Computed values

At the HSE06 with r²SCAN's spin-orbit shift level, monolayer YOI stacked on monolayer WTe2 shows a theoretical energy gap of the bottom layer of 1.14 eV and a theoretical energy gap of the top layer of 4.44 eV.
According to r²SCAN+rVV10, an Al(111)/NaCl(001) (rock salt type) stack has an equilibrium interface separation deq of 3.45 Å.
At the r²SCAN+rVV10 level, δ-NbN(100) grown on Zn2SnO4(001) [spinel (100)] shows a d_min (film–substrate) of 2.15 Å and an interface dipole potential of -0.483 eV.
According to r²SCAN with HSE06 band edges, TaN in contact with CdS(000-1) (remark: this method failed a lab check: a barrier's change between two contacts on one III–V crystal; this method failed a lab check: a barrier's change between two nitrides or other such compounds on Si or Ge) has an n-type Schottky barrier of -0.107 eV and a p-type Schottky barrier of 2.27 eV.